DFT-r2SCAN gives an O atom (neighbours Ga at 1.94 Å (which has 5 O), Ga at 1.97 Å (4 O), Zn at 2.09 Å (3 O), In at 2.20 Å (5 O); 2.48 Å from the defect) at an O vacancy (charge +1; the missing O was bonded to 1 Ga and 3 Zn; nearest metals Zn at 1.8 Å, Zn at 1.8 Å, Zn at 2.1 Å, Ga at 2.7 Å and In at 3.5 Å) in amorphous oxide with a metal composition of In:Ga:Zn = 1:2:1 (remark: a learned potential made the glass; it may ionize in a larger cell; this form is never the stable one in HSE06) a s contribution to the local spin moment in the PAW sphere of 0.005 electrons and a spin-up minus spin-down p occupancy of the atom's PAW sphere of 0.026 electrons.